Calculated properties

EAM (force field) gives Au7Ni2 in P-31m (uniaxial strain ∥ [1-100]: -1.5%, transverse dimensions constant) a ΔE vs. the undeformed cell of 2.607 meV atom⁻¹ and a tension-positive uniaxial stress of -3.600 GPa.

PET-OMat-S (machine-learned potential) predicts that ordered Ga1.5Al1.5N2P in P3m1 (under uniaxial strain of -1.5% in the [11-20] direction) has a ΔE vs. the undeformed cell of 1.839 meV atom⁻¹ and a tension-positive uniaxial stress of -2.774 GPa.

rev-vdW-DF2 predicts that In2GaTeSe2 in Cm (uniaxial strain ∥ [100]: -3%, transverse dimensions constant) has a ΔE vs. the undeformed cell of 5.757 meV atom⁻¹ and a tension-positive uniaxial stress of -2.024 GPa.

PET-OMAD-S (machine-learned potential) gives LaLuO3 in P3m1 (under uniaxial strain of +0.75% in the [11-20] direction) (remark: doubtful: it relaxed to a cell whose proportions differ from the given one's by over 8%) a ΔE vs. the undeformed cell of 0.558 meV atom⁻¹ and a tension-positive uniaxial stress of 2.011 GPa.

PET-OMat-S (machine-learned potential) predicts that Nb5Ir7 in Pmm2 (+3.6% biaxial strain in (001), no Poisson relaxation) has a ΔE vs. the undeformed cell of 66.99 meV atom⁻¹ and a mean biaxial stress (tension positive) of 16.92 GPa.

GGA-PBEsol predicts that Ag2ZnSnSTe3 in Cm (-1% equibiaxial strain in (001)) has a ΔE vs. the undeformed cell of 0.863 meV atom⁻¹ and a mean biaxial stress (tension positive) of -0.466 GPa.

GFN1-xTB (tight binding) gives CV2 in P-3m1 (uniaxial strain ∥ [0001]: +2.4%, transverse dimensions constant) a ΔE vs. the undeformed cell of 6.701 meV atom⁻¹ and a tension-positive uniaxial stress of 4.750 GPa.

PET-OMAD-S (machine-learned potential) gives ordered Ba0.25Sr0.75O2 in Fmmm (uniaxial strain ∥ [001]: -3%, transverse dimensions constant) a ΔE vs. the undeformed cell of 9.723 meV atom⁻¹ and a tension-positive uniaxial stress of -7.015 GPa.

r²SCAN gives In6WO12 in R-3 (uniaxial strain ∥ [0001]: +3.6%, transverse dimensions constant) a ΔE vs. the undeformed cell of 12.30 meV atom⁻¹ and a tension-positive uniaxial stress of 8.810 GPa.

MS2 gives rock salt YN in Fm-3m (under uniaxial strain of +0.75% in the [001] direction) a ΔE vs. the undeformed cell of 0.682 meV atom⁻¹ and a tension-positive uniaxial stress of 2.166 GPa.

r²SCAN gives PdCoNiAuIn6 in Pm (-1.5% equibiaxial strain in (001)) (remark: doubtful) a ΔE vs. the undeformed cell of 5.034 meV atom⁻¹.

GGA-PBEsol gives Ag2PdO2 in Immm (+2% equibiaxial strain in (010)) a ΔE vs. the undeformed cell of 3.898 meV atom⁻¹ and a mean biaxial stress (tension positive) of 2.436 GPa.